The (0001) surface of Sc7P3 (P63mc) (ending in half a plane of Sc over 3 P) was studied in r2SCAN, where its WF equals 2.91 eV. Si vacancy in orthorhombic Ba2SiO4 (Pnma) was studied in HSE06 (remark: further charges may be stable), where its (−2/0) charge transition level above the VBM equals 2.82 eV, its (−2/0) charge transition level below the CBM equals 3.60 eV, its (−4/−2) charge transition level above the VBM equals 3.21 eV and its (−4/−2) charge transition level below the CBM equals 3.21 eV. Within HSE06, a disordered solid solution of Ca4Bi1.467As0.533O (I4/mmm) is found to have a conduction band edge near k = (0, 0, 0.48) relative to the VBM of 1.71 eV. the BaIrGe3(101) surface (I4mm) (outermost layer half a layer of Ba, subsurface Ge and Ir) was studied in r2SCAN, where its WF equals 2.67 eV. Within HSE06, Ge on Ga's site next to Hf on Ga's site in β-Ga2O3 (C2/m) (remark: shallow levels aren't counted) is found to have an energetically favoured charge state throughout the gap of 2 e. A B vacancy defect (Vac_B) in CuBS2 (I-42d) (in the growth that favours it most) was studied in r2SCAN with HSE06 band edges, where its formation energy E_f of the defect with charge +2 for a Fermi level at the top of the valence band equals 2.78 eV, its formation energy E_f of the defect with charge +1 for a Fermi level at the top of the valence band equals 2.40 eV, its formation energy E_f of the defect with charge -2 for a Fermi level at the top of the valence band equals 4.50 eV and its formation energy E_f of the defect with charge -3 for a Fermi level at the top of the valence band equals 5.53 eV. Within DD-RSH-CAM, Al on Sn's site in AgCuZnSnSe4 (I-4) is found to have a (−1/0) charge transition level above the VBM of 0.03 eV and a (−1/0) charge transition level below the CBM of 1.03 eV. the yellow TlI(111) surface (outermost layer I, subsurface Tl, from the bulk band edges) was studied in HSE06, where its ionization energy equals 5.88 eV. Measurements on TlI (Cmcm) find an ionisation energy of 5.6 eV (photoelectric emission). the ZnInAsTe(01-18) surface (R3m) (outermost layer ZnTe, subsurface InAs, from the bulk band edges) was studied in r2SCAN+rVV10, where its electron affinity equals 4.72 eV. Within r2SCAN+rVV10 with HSE06 band edges, a F atom occupying an O lattice site (F_O) in Se2O5 (P21/c) (site 4e at 0.21 0.61 0.88, in equilibrium with the phases into which the crystal would decompose) (remark: further charges may be stable) is found to have a formation energy E_f of the defect with charge +1 for a Fermi level at the top of the valence band of -1.24 eV and a formation energy E_f of the defect with charge -1 for a Fermi level at the top of the valence band of 2.62 eV. Within r2SCAN+rVV10 with HSE06 band edges, a Ge-on-Te antisite (Ge_Te) in Sc2GeTe4 (C2/m) (site 4i at 0.37 0 0.02, in the growth that favours it most) (remark: further charges may be stable) is found to have a formation energy E_f of the defect with charge +2 for a Fermi level at the top of the valence band of 2.41 eV, a formation energy E_f of the defect with charge +1 for a Fermi level at the top of the valence band of 2.50 eV, a formation energy E_f of the defect with charge 0 for a Fermi level at the top of the valence band of 2.54 eV, a formation energy E_f of the defect with charge -1 for a Fermi level at the top of the valence band of 2.65 eV and a formation energy E_f of the defect with charge -2 for a Fermi level at the top of the valence band of 2.77 eV. Cl on O's site in ZrO2 (Pca21) (site 4a at 0.13 0.43 0.36) was studied in r2SCAN with HSE06 band edges (remark: further charges may be stable), where its zero-phonon line for hole capture in charge state 0 equals 4.75 eV, its reorganization energy for hole capture by the q = 0 defect equals 0.69 eV, its mean phonon energy ħω for hole capture at q = 0 equals 69 meV, its Huang–Rhys factor (lower bound) for hole capture in the 0 charge state equals 10.0, its classical hole capture barrier (q = 0) equals 5.95 eV and its free-to-bound emission peak (radiative hole capture, initial q = 0) equals 4.06 eV. Within HSE06, the stannite-type CuZn2GaS4(110) surface (outermost layer Zn2S2, subsurface CuGaS2, from the bulk band edges) is found to have an ionization energy of 6.31 eV. Within r2SCAN+rVV10 with HSE06 band edges, Tb on Mg's site in Mg2Al2Se5 (P-3m1) (in the growth that favours it most) (remark: further charges may be stable) is found to have a formation energy E_f of the defect with charge +1 for a Fermi level at the top of the valence band of -1.29 eV. Within HSE06, a disordered solid solution of Bi1.917Cr0.083S3 (P1) (remark: The cell didn't keep the structure that is given, since its atoms moved up to 1.2 Å from their sites, so its values are those of a distorted form) is found to have a calculated Eg of 1.93 eV. A N atom occupying an O lattice site (N_O) in Rb4ThMo4O16 (C2/c) (site 8f at 0.06 0.44 0.37) was studied in r2SCAN with HSE06 band edges (remark: further charges may be stable), where its zero-phonon line for electron capture in charge state 0 equals 3.12 eV, its reorganization energy for electron capture by the q = 0 defect equals 1.09 eV, its average phonon energy ⟨ħω⟩ for electron trapping at a defect of charge 0 equals 69 meV, its lower bound to the Huang-Rhys S factor for electron capture at a centre in charge state 0 equals 15.7, its classical electron capture barrier for charge state 0 equals 0.95 eV and its emission peak energy for radiative electron capture in charge state 0 equals 2.03 eV. Within r2SCAN, the Er5Au2Sb(001) surface (I4/mcm) (outermost layer Sb, subsurface 2 Er) is found to have a WF of 4.40 eV. A disordered solid solution of Co0.5Pd1.5MnAl (Fm-3m) was studied in r2SCAN, where its ΔEf equals -0.63 eV atom⁻¹. Within r2SCAN, the Zr5C4O(0001) surface (R-3m) (outermost layer half a layer of O, subsurface Zr) is found to have a WF of 4.02 eV. Within r2SCAN+rVV10, ordered In0.5Ga0.5Bi (C2/m) is found to have a volume per atom of 27.8 Å³/atom. C18H16CoN6O2S2 (P-1) was studied in HSE06, where its calculated band gap energy Eg of the free-standing monolayer equals 2.95 eV. A self-trapped electron in BiTeI (P21/m) was studied in r2SCAN+rVV10 (remark: no self-trapped carrier was found), where its polaron binding energy equals 0.00 eV. Within HSE06, the (10-10) surface of La2TeS2 (P-3m1) (ending in half a plane of Te over LaS, from the bulk band edges) is found to have an ionization energy of 5.86 eV. A small hole polaron in Ba2MgBi2 (Cmc21) was studied in r2SCAN+rVV10 (remark: no self-trapped carrier was found), where its polaron binding energy equals 0.00 eV. F on O's site in MgCd3O4 (Pmmm) (site 1e at 0 0.5 0) was studied in HSE06 (remark: further charges may be stable), where its (0/+1) charge transition level above the VBM equals 1.29 eV and its (0/+1) charge transition level below the CBM equals 0.00 eV. Within HSE06, O on S's site next to interstitial H in 2H-MoS2 (P63/mmc) (remark: shallow levels aren't counted) is found to have a highest stable charge state of 1 e and a most negative thermodynamically stable charge state of 0 e. Within r2SCAN, the Sc2Zn5In(011) surface (Amm2) (outermost layer Zn, subsurface Zn and Zn and, on the other side, outermost layer Zn, subsurface In) is found to have a mean specific surface energy of 0.99 J m⁻² and a directionally averaged mean tensile surface stress f of 1.4 N/m. A disordered solid solution of Ti1.5Cr0.5GeC (P63/mmc) was studied in r2SCAN, where its mean nearest-neighbour Ti–C distance equals 2.11 Å and its mean nearest-neighbour Cr–C distance equals 2.05 Å. Within r2SCAN+rVV10, the Cu2ZnGeTe4(001) surface (I-4) (outermost layer half a layer of Te, subsurface CuZn and, on the other side, outermost layer half a layer of Te, subsurface CuGe) is found to have a mean specific surface energy of 0.75 J m⁻² and a directionally averaged mean tensile surface stress f of 0.2 N/m. Within r2SCAN with HSE06 band edges, H at an interstitial site (H_i) in RuAl2 (Fddd) (in the growth that favours it most) is found to have a formation energy E_f of the defect with charge +1 for a Fermi level at the top of the valence band of 1.47 eV and a formation energy E_f of the defect with charge 0 for a Fermi level at the top of the valence band of 2.04 eV. Within r2SCAN with HSE06 band edges, a Be atom occupying an Al lattice site (Be_Al) in Al2Se3 (Cc) (site 4a at 0.16 0.4 0.49) (remark: further charges may be stable) is found to have a zero-phonon line for electron capture in charge state 0 of 2.12 eV, a reorganization energy for electron capture by the q = 0 defect of 0.41 eV, an average phonon energy ⟨ħω⟩ for electron trapping at a defect of charge 0 of 40 meV, a lower bound to the Huang-Rhys S factor for electron capture at a centre in charge state 0 of 10.1, a classical electron capture barrier for charge state 0 of 1.80 eV and an emission peak energy for radiative electron capture in charge state 0 of 1.71 eV. Within r2SCAN+U, Ca2VO3 (P-3m1) is found to have an energy above hull (E_hull) of 27 meV atom⁻¹ and a theoretical density of 4.03 g cm⁻³.